Calculated properties

When MgMo6S8 (P1, #1) is calculated with DFT-r2SCAN (remark: the magnetic order is undecided), the net moment is 0.0 μB per atom.